rev-vdW-DF2 predicts that the reaction Ru(dmpd)2* → Ru(CH3C(CH)CHC(CH2)CH3)(dmpd)* + H* on Ru(0001) (dmpd: 2,4-dimethylpentadienyl) (remark: this method puts whole depositions too far uphill) has a ΔE$_r$ (each adsorbed species calculated separately) of -3.37 eV.

optB88-vdW//r2SCAN+rVV10 gives the reaction MoOCl4 → MoOCl3* + Cl* at a full inhibitor layer of acetic acid (bound by AcOH → C2H3O* + O* + ½ H2; 3.9 per nm²) on bare Mo(110) surface (slab cell with a surface area of 1.54 nm²) (remark: not checked against measurements; other bonds change too) an adsorbed-product state energy with respect to the isolated reactants of -3.09 eV.